Compound & Space group & Functional & Result \\
\hline
double perovskite La$_{2}$MgPtO$_{6}$ & - & DFT (r2SCAN) & elastic constant (C44) 75.8 GPa; elastic constant (C55) 66.5 GPa; elastic constant (C66) 90.6 GPa; elastic constant (C15) -8.9 GPa; elastic constant (C25) -7.6 GPa; elastic constant (C35) 10.2 GPa \\
Fe$_{2}$InI$_{8}$ & No. 8 & hybrid DFT (HSE06) & theoretical least direct gap 1.46 eV; theoretical band gap with spin-orbit coupling 1.30 eV \\
Mg$_{2}$Pd$_{2}$Al$_{3}$ & No. 12 & DFT (r2SCAN) & width of hyperbolic range 0.00 eV; mean interband ε2 from 800 to 2500 nm 32 \\
CsSb2Br7 & P-1 & r2SCAN+rVV10 & formation energy -1.0 eV/atom \\
CaRu$_{2}$Sb$_{3}$ & No. 63 & DFT (r2SCAN) & interband ε2 (0.5 eV) 32; interband ε2 (0.75 eV) 22; interband ε2 (1 eV) 12; interband ε2 (1.25 eV) 14; interband ε2 (1.5 eV) 15; interband ε2 (2 eV) 17 \\
CoZrBr6 & C2/c & hybrid DFT (HSE06) & theoretical band gap 3.5 eV \\
Li$_{2}$MnSnS$_{4}$ & No. 7 & DFT (r2SCAN) & magnetic moment 0.0 μB/atom \\
AgZn6Ga8 & R-3 & DFT (r2SCAN) & colour CIELAB (L*) 93; colour CIELAB (a*) 0.00; colour CIELAB (b*) 0.00; colour CIELAB (C*) 1 \\
NiCo3Cr8S16 & R3m & DFT (r2SCAN) & electron effective mass 8.80 m_e \\
C$_{14}$H$_{16}$AuS$_{6}$ & No. 2 & r2SCAN+rVV10 & interband ε2 (0.5 eV) 0.57; interband ε2 (0.75 eV) 8.5; interband ε2 (1 eV) 0.44; interband ε2 (1.25 eV) 0.29; interband ε2 (1.5 eV) 0.63; interband ε2 (2 eV) 0.16 \\
Ba$_{2}$Ir$_{2}$InSn$_{3}$ & No. 8 & DFT (r2SCAN) & mean Bader charge (Ba) 1.24 e; mean Bader charge (Ir) -1.42 e; mean Bader charge (In) 0.12 e; mean Bader charge (Sn) 0.08 e \\
Mg$_{5}$Ni$_{4}$Ag & No. 123 & DFT (r2SCAN) & mean Bader charge (Mg) 1.56 e; mean Bader charge (Ni) -1.64 e; mean Bader charge (Ag) -1.21 e \\
CaAg$_{2}$Ge$_{2}$ & No. 129 & DFT (r2SCAN) & states at the Fermi level 0.36 per eV per atom \\
KCu2VCl8 & P-1 & r2SCAN+rVV10 shifted to the HSE06 gap & refractive index at 589 nm (at 20° from c) 1.56; refractive index at 589 nm (at 32° from a) 1.88; refractive index at 589 nm (at 37° from b) 2.10 \\
KPtGe$_{2}$ & No. 63 & DFT (r2SCAN) & formation energy -0.4 eV/atom \\
K2ErBiSe4 & P2/m & r2SCAN+rVV10 & electron mass (along b) 0.20 m_e; electron mass (at 5° from a) 0.39 m_e; electron mass (at 5° from the normal to the ab plane) 2.0 m_e \\
La$_{4}$RhPtAu$_{2}$ & No. 10 & DFT (r2SCAN) & wavelength (dip in reflectance) 490 nm; reflectance (dip in reflectance) 38 % \\
Zn$_{2}$TeO$_{5}$ & No. 15 & DFT (r2SCAN) & mean Bader basin volume (Zn) 9.2 Å³; mean Bader basin volume (Te) 8.6 Å³; mean Bader basin volume (O) 12.5 Å³ \\
Ca$_{2}$Pt$_{5}$P$_{2}$ & No. 123 & DFT (r2SCAN) & absorption of a small sphere in water (400 to 700 nm) 16 μm²/μm³; absorption of a small sphere in water (700 to 1350 nm) 3.1 μm²/μm³ \\
Hf$_{2}$Ni$_{9}$Ga & No. 123 & DFT (r2SCAN) & states at Fermi level with spin-orbit coupling 0.39 per eV per atom \\
TiRhPdIn & No. 119 & DFT (r2SCAN) & interband ε2 (3 eV) 20; interband ε2 (5 eV) 8.3 \\
C$_{18}$H$_{32}$CdN$_{6}$O$_{6}$S$_{2}$ & No. 2 & r2SCAN + spin-orbit coupling & valence spin splitting 0.00 meV; valence spin splitting coefficient α 0.00 eV Å; conduction spin splitting 0.00 meV; conduction spin splitting coefficient α 0.00 eV Å \\
Y$_{2}$AgAuO$_{4}$ & No. 187 & DFT (r2SCAN) & electron effective mass 0.90 m_e \\
SrAg$_{2}$GaAl & No. 44 & DFT (r2SCAN) & shear modulus 19.5 GPa; Young's modulus 53.1 GPa; Poisson ratio 0.36; density 6.00 g/cm³; hydrostatic bulk modulus 62.0 GPa; universal anisotropy index 1.1 \\
ZrPd3In2 & P4/mmm & DFT (r2SCAN) & width of hyperbolic range 0.00 eV; mean interband ε2 from 800 to 2500 nm 29 \\
NH$_{4}$CuPO$_{4}$·H$_{2}$O & No. 31 & r2SCAN+rVV10 & energy above hull 19 meV/atom; cohesive energy 4.13 eV/atom; density 2.79 g/cm³ \\
ScHf$_{2}$Pt$_{3}$ & No. 59 & DFT (r2SCAN) & mean Bader basin volume (Sc) 10.5 Å³; mean Bader basin volume (Hf) 12.9 Å³; mean Bader basin volume (Pt) 25.0 Å³ \\
BiFePtO$_{6}$ & No. 163 & r2SCAN+U & bulk over shear modulus 1.81; longitudinal sound speed 5.31 km/s; transverse sound speed 2.99 km/s; mean sound speed 3.33 km/s; Debye temperature 436 K; minimum lattice thermal conductivity 1.2 W/(m K) \\
Co$_{3}$IrTe$_{8}$ & No. 12 & r2SCAN+rVV10 & wavelength (dip in reflectance) 720 nm; reflectance (dip in reflectance) 48 % \\
Rb$_{2}$NaCu$_{2}$Br$_{6}$ & No. 12 & r2SCAN+rVV10 & magnetic moment 0.1 μB/atom \\
BaTiTeO$_{6}$ & No. 149 & DFT (r2SCAN) & distance to the next valence band 0.18 eV \\
CsCuMnBr6 & P1 & hybrid DFT (HSE06) & sizes of the largest moments within atomic spheres (Mn) 3.93 μB; sizes of the largest moments within atomic spheres (Cu) 0.54 μB; sizes of the largest moments within atomic spheres (Br) 0.13 μB \\